First-principles data

OsK2O2Cl4(101) (I4/mmm), 5.4 Å film
functional: HISS
electron affinity (EA): 3.7 eV

intermetallic La2Pt3NiIn2(11-20) (P3m1), 9.1 Å film
functional: DFT-PBEsol
surface energy γ: 1.2 J/m^2

Co5GeSi4(110) (P4/m), 18.1 Å film
functional: BEEF-vdW
E_vac − E_F: 4.8 eV

HfO2 (Pca21), Pb substituting for Hf, 25% Pb
functional: DD-r²SCANH
calculated largest E_g near the Fermi energy: 4.062 eV
calculated E_LUMO − E_HOMO: 4.062 eV
observed: undoped HfO2 (amorphous): band gap 5.7 eV (electron energy loss spectroscopy)